At the HSE06 ΔSCF on r²SCAN+rVV10 geometries level, a C atom (in a molecule with no bond to the surface; bonded to 3 H and C) of intact adsorbed EtOH on low-cristobalite SiO2 (101) facet terminated by single silanols at 4.9/nm² (surface concentration Γ = 0.61 nm⁻²) (remark: its lab check passed, but had no case like this) shows a core-level C 1s binding energy (from the vacuum level of the adsorbate-free surface, calibrated to one measured line) of 290.92 eV. At the RPBE ΔSCF on r²SCAN+rVV10 geometries level, a C atom (in C2H5S; bonded to 3 H and C) of reacted EtSH (split into C2H5S (on Ta) and H (on Ta)) on pristine Ta(110) (surface concentration Γ = 0.81 nm⁻²) (remark: its lab check passed, but had no case like this; other products may be lower) shows a core-level C 1s binding energy (from the Fermi level, calibrated to one measured line) of 285.18 eV. At the r²SCAN ΔSCF on r²SCAN+rVV10 geometries level, a C atom (in C2H6N; bonded to 3 H and N; 1.5 Å above the adsorbate-free surface's top heavy atom) of the adsorbed product of the step SiMe3(NMe2) → SiMe3* + NMe2* on clean monoclinic ZrO2(-111) surface (surface concentration Γ = 0.75 nm⁻²) (remark: its lab check passed, but had no case like this; the product may have lower forms) shows a core-level C 1s binding energy (from the vacuum level of the adsorbate-free surface, calibrated to one measured line) of 289.95 eV. According to RPBE ΔSCF on r²SCAN+rVV10 geometries, a C atom (in C4H11NSi; bonded to 3 H and C; C-C 1.51 Å) of reacted SiH3(NEt2) (split into C4H11NSi (on Al and Ru) and 2 × H (on Ru)) on clean RuAl(110) (surface concentration Γ = 1.00 nm⁻²) (remark: its lab check passed, but had no case like this; other products may be lower) has a core-level C 1s binding energy (from the Fermi level, calibrated to one measured line) of 284.55 eV. At the r²SCAN ΔSCF on r²SCAN+rVV10 geometries level, a C atom (in CO; bonded to O, and to 3 Mo of the surface) of the adsorbed product of the step W(CO)6 → W(CO)5* + CO* on bare Mo(110) (coverage 0.89 per nm²) (remark: its lab check passed, but had no case like this; the product may have lower forms) shows a core-level C 1s binding energy (from the Fermi level, calibrated to one measured line) of 284.48 eV. According to HSE06 ΔSCF on r²SCAN+rVV10 geometries, a C atom (bonded to 2 C and N) of intact adsorbed aniline on amorphous Al2O3 surface with OH at an areal density of 7.2 nm⁻² (surface concentration Γ = 0.90 nm⁻²) (remark: one small patch, and a learned potential made the glass; the surface is metastable, as it has a lower form) has a core-level C 1s binding energy (from the vacuum level of the adsorbate-free surface, calibrated to one measured line) of 291.60 eV. According to RPBE ΔSCF on r²SCAN+rVV10 geometries, a C atom (bonded to O and Mn; one of 10 alike) of gaseous dimanganese decacarbonyl (Mn2(CO)10) (isolated molecular species) (remark: its lab check passed, but lacked some of these elements) has a core-level C 1s binding energy (from the vacuum level, calibrated to one measured line) of 293.23 eV and a core-level C 1s binding-energy shift (relative to C bonded to 4 H in gaseous CH4) of 2.39 eV. At the PBEsol ΔSCF on r²SCAN+rVV10 geometries level, a C atom (in C2H5; bonded to 3 H and C) of reacted GaEt3 (split into C4H10FGa (with F from the slab, with no bond to the surface) and C2H5 (on Si)) on F–Si(100)(2×1) with one Si–F bond per dimer atom (surface concentration Γ = 0.85 nm⁻²) (remark: its lab check passed, but had no case like this; other products may be lower) shows a core-level C 1s binding energy (from the vacuum level of the adsorbate-free surface, calibrated to one measured line) of 290.48 eV.